Simulation summary

| Formula | Symmetry | System | Method | Result |
|---|---|---|---|---|
| Cs₂Mn₂O₅Rb₄(111) | P4₂/mnm | - | r2SCAN+U | VBM depth below vacuum 1.4 eV |
| Bi₁₇Te₂ | R-3m | - | r2SCAN+rVV10 | mean imaginary relative permittivity ε″ due to interband transitions in the 800–2500 nm range 52.2; spectrally averaged (700–1350 nm) volume-normalised absorption of a small nanosphere in water 1.9 μm² per μm³; spectrally averaged (400–700 nm) volume-normalised absorption of a small nanosphere in water 7.4 μm² per μm³ |
| AlB₂O₆Ti | P2/c | - | r2SCAN+U, at 300 K with vibrations | r2SCAN+U volume at 300 K including vibrational effects 8.80 Å³ per atom |
| AgZn3 | Pmmn | (100) surface | r2SCAN | workfunction 4.3 eV |